compound, space group, case, method, remark, result
Sc2Au, I4/mmm, -, TPSS, -, DOS within ~0.2 eV of EF 1.843 states/eV per atom; average electron speed at the Fermi level 2.113 10⁵ m/s
MnIrZn4, Immm, -, DFT-PBEsol, not the ground state, DOS within ~0.2 eV of EF 0.487 states/eV per atom; spin polarization near the Fermi level -43.07 %; Voigt–Reuss–Hill shear modulus 72.96 GPa; modulus of elasticity (Hill average) 188.3 GPa; largest on-site spin moment 3.525 μB; Poisson's ratio (Hill) 0.290
Ir2Co7Ni, P3m1, at 20 GPa, DFT (LDA), -, DOS within ~0.2 eV of EF 1.125 states/eV per atom; spin polarization near the Fermi level -4.29 %; largest on-site spin moment 1.534 μB
ZrNi7, P-6m2, -, DFT-r2SCAN, -, DOS within ~0.2 eV of EF 1.339 states/eV per atom; spin polarization near the Fermi level -70.23 %; largest on-site spin moment 0.636 μB
Ti2ZrRuN4, P-6m2, -, r2SCAN+D3(BJ)-ATM, -, DOS within ~0.2 eV of EF 0.717 states/eV per atom
Sc5PTe4, Immm, -, r2SCAN+D3(BJ), -, DOS within ~0.2 eV of EF 0.689 states/eV per atom
Ca3CuN2O, P4/mmm, "uniaxially strained by +3% along [001], zero transverse strain", r2SCAN+D3(BJ), -, DOS within ~0.2 eV of EF 0.542 states/eV per atom; strain energy per atom 9.414 meV per atom; uniaxial tensile stress (negative in compression) 6.477 GPa
CrV3P4, Pm, (001) in-plane biaxial strain of -2%, DFT-PBEsol, "doubtful: the average over energy may be far from the value at the Fermi level itself, and can even change the other way", DOS within ~0.2 eV of EF 0.562 states/eV per atom